Calculated properties

PBEsol predicts that Cr3O (space group P-31c) (+2.4% uniaxial strain along [0001], other dimensions held) has a mean distance to the closest neighbouring atom of 2.000 angstrom, a minimum first-shell distance around O of 1.997 angstrom and a distance from O to its farthest first-shell neighbor of 2.018 angstrom.
PBE gives a sheet of SnCdSe2 (on the lattice of SnGeSe2) a mean distance to the closest neighbouring atom of 2.692 angstrom, a thickness between the outermost atoms of 2.960 angstrom and an average Cd-site bond length (3 nearest neighbors) of 2.660 angstrom.
PBE gives AgAuCu3Al5 (space group Cm) (-3% biaxial strain in the (100) plane, other dimensions held) a mean distance to the closest neighbouring atom of 2.461 angstrom, a minimum first-shell distance around Al of 2.379 angstrom and a distance from Al to its farthest first-shell neighbor of 3.162 angstrom.
PBE gives InGa2As3 (space group P63mc) (on the lattice of InGa2Sb3) a mean distance to the closest neighbouring atom of 2.717 angstrom and an average As-site bond length (4 nearest neighbors) of 2.755 angstrom.
PBEsol gives Zr2TiTaSi8 (space group P2) (+3.38% shear strain between [100] and [010]) a mean distance to the closest neighbouring atom of 2.561 angstrom, a minimum first-shell distance around Zr of 2.639 angstrom and a distance from Zr to its farthest first-shell neighbor of 2.897 angstrom.
PBEsol gives Au3AsS3 (space group R3c) (on the lattice of Ag3AsS3) a mean distance to the closest neighbouring atom of 2.311 angstrom and an average Au-site bond length (3 nearest neighbors) of 2.595 angstrom.
PBE predicts that TaNbN2 (space group P-6m2) (+3% biaxial strain in the (11-20) plane, other dimensions held) has a mean distance to the closest neighbouring atom of 2.250 angstrom, a minimum first-shell distance around N of 2.246 angstrom and a distance from N to its farthest first-shell neighbor of 2.290 angstrom.
PBE gives a sheet of Sc2C2IBr a mean distance to the closest neighbouring atom of 2.113 angstrom, a thickness between the outermost atoms of 6.386 angstrom, a cell length a of 3.656 angstrom, a b-axis lattice constant of 6.870 angstrom and a mean distance between the Sc site and its first-shell neighbors of 2.393 angstrom.
PBEsol gives NaAuRe2O8 (space group I-4) (on the lattice of CuAuRe2O8) a mean distance to the closest neighbouring atom of 1.835 angstrom and an average Na-site bond length (4 nearest neighbors) of 2.305 angstrom.
PBEsol predicts that Y3AlN4 (space group R-3m) (on the lattice of Sc3AlN4) has a mean distance to the closest neighbouring atom of 2.164 angstrom and an average Y-site bond length (6 nearest neighbors) of 2.238 angstrom.
PBE predicts that Si2GeO6 (space group C222) (-2.4% biaxial strain in the (001) plane, other dimensions held) has a mean distance to the closest neighbouring atom of 1.622 angstrom, a minimum first-shell distance around Ge of 1.728 angstrom and a distance from Ge to its farthest first-shell neighbor of 1.728 angstrom.
PBEsol predicts that In2GaScN4 (space group I-4) (on the lattice of In2GaAlN4) has a mean distance to the closest neighbouring atom of 1.974 angstrom and an average Sc-site bond length (4 nearest neighbors) of 2.032 angstrom.
PBE gives In2MnFeO6 (space group P-6m2) (+1.12% shear strain between [0001] and [1-100]) a mean distance to the closest neighbouring atom of 2.017 angstrom, a minimum first-shell distance around O of 1.921 angstrom and a distance from O to its farthest first-shell neighbor of 2.208 angstrom.
r²SCAN+rVV10 predicts that Sr2SnGeF8 (space group P4mm) (on the lattice of Ba2SnGeF8) has a mean distance to the closest neighbouring atom of 2.218 angstrom and a mean distance between the Sr site and its first-shell neighbors of 2.712 angstrom.
PBEsol predicts that Co2Pd (space group P4/mmm) (on the lattice of Co2Cu) has a mean distance to the closest neighbouring atom of 2.340 angstrom and an average Pd-site bond length (10 nearest neighbors) of 2.369 angstrom.
LDA predicts that GaGeSiO6 (space group P2) (+1.5% biaxial strain in the (010) plane, other dimensions held) has a mean distance to the closest neighbouring atom of 1.672 angstrom, a minimum first-shell distance around Si of 1.609 angstrom and a distance from Si to its farthest first-shell neighbor of 1.623 angstrom.
PBEsol gives InGaCdO4 (space group R3m) (on the lattice of InGaZnO4) a mean distance to the closest neighbouring atom of 1.966 angstrom and an average Cd-site bond length (4 nearest neighbors) of 2.086 angstrom.
PBEsol gives CsAuBr2Cl (space group Cm) (+1.12% shear strain between [100] and [010]) a mean distance to the closest neighbouring atom of 2.689 angstrom, a minimum first-shell distance around Cs of 3.759 angstrom and a distance from Cs to its farthest first-shell neighbor of 3.890 angstrom.
PBE predicts that La2FeCoSi2 (space group P-4m2) (-1.5% biaxial strain in the (100) plane, other dimensions held) has a mean distance to the closest neighbouring atom of 2.545 angstrom, a minimum first-shell distance around La of 3.022 angstrom and a distance from La to its farthest first-shell neighbor of 3.453 angstrom.
PBE predicts that Sn5SeTe4 (space group C2/m) (on the lattice of Pb5SeTe4) has a mean distance to the closest neighbouring atom of 3.202 angstrom and an average Sn-site bond length (6 nearest neighbors) of 3.249 angstrom.
PBEsol predicts that LiAlS2 (lithium aluminum disulfide) (space group P3m1) (remark: doubtful) has a mean distance to the closest neighbouring atom of 2.229 angstrom and an average Al-site bond length (4 nearest neighbors) of 2.316 angstrom.
PBE predicts that Al2PAs (space group R3m) (+2.4% biaxial strain in the (0001) plane, other dimensions held) has a mean distance to the closest neighbouring atom of 2.441 angstrom, a minimum first-shell distance around As of 2.495 angstrom and a distance from As to its farthest first-shell neighbor of 2.499 angstrom.
r2SCAN gives Au2Ag7Sn3 (space group Amm2) (+2.4% shear strain between [010] and [100]) a mean distance to the closest neighbouring atom of 2.905 angstrom, a minimum first-shell distance around Sn of 3.014 angstrom and a distance from Sn to its farthest first-shell neighbor of 3.160 angstrom.
r2SCAN gives Hf2TiVO8 (space group Cm) (+2% biaxial strain in the (100) plane, other dimensions held) a mean distance to the closest neighbouring atom of 1.904 angstrom, a minimum first-shell distance around V of 1.742 angstrom and a distance from V to its farthest first-shell neighbor of 2.242 angstrom.
PBEsol gives Ba2CeZrO6 (space group P4/mmm) (+2.4% uniaxial strain along [110], other dimensions held) a mean distance to the closest neighbouring atom of 2.305 angstrom, a minimum first-shell distance around Ba of 3.044 angstrom and a distance from Ba to its farthest first-shell neighbor of 3.085 angstrom.
PBEsol predicts that Ba3RhNbO7 (space group I4mm) (+2.4% biaxial strain in the (100) plane, other dimensions held) has a mean distance to the closest neighbouring atom of 2.185 angstrom, a minimum first-shell distance around O of 1.926 angstrom and a distance from O to its farthest first-shell neighbor of 2.090 angstrom.
r2SCAN predicts that K5CuSe3 (space group P-62m) (on the lattice of K5NaSe3) has a mean distance to the closest neighbouring atom of 2.911 angstrom and an average Cu-site bond length (3 nearest neighbors) of 2.447 angstrom.
PBE+D3(BJ) predicts that Mg2ZnCl6 (space group C2/m) (+2% biaxial strain in the (001) plane, other dimensions held) has a mean distance to the closest neighbouring atom of 2.500 angstrom, a minimum first-shell distance around Cl of 2.492 angstrom and a distance from Cl to its farthest first-shell neighbor of 2.520 angstrom.
PBEsol predicts that RuPdSi2 (space group P21) (on the lattice of CoPdSi2) has a mean distance to the closest neighbouring atom of 2.405 angstrom and an average Ru-site bond length (13 nearest neighbors) of 2.637 angstrom.
PBEsol gives T′-phase lanthanum cuprate (on the lattice of La2PdO4) a mean distance to the closest neighbouring atom of 2.225 angstrom and an average Cu-site bond length (4 nearest neighbors) of 2.021 angstrom.
PBE gives a two-dimensional (2D) nanosheet of HfSn2S6 a mean distance to the closest neighbouring atom of 2.578 angstrom, a thickness between the outermost atoms of 2.957 angstrom, a cell length a of 3.682 angstrom, a b-axis lattice constant of 19.28 angstrom and an average Hf-site bond length (6 nearest neighbors) of 2.578 angstrom.
PBEsol predicts that Cd2ZnSeTe2 (space group P3m1) (+1.5% biaxial strain in the (0001) plane, other dimensions held) has a mean distance to the closest neighbouring atom of 2.662 angstrom, a minimum first-shell distance around Zn of 2.642 angstrom and a distance from Zn to its farthest first-shell neighbor of 2.697 angstrom.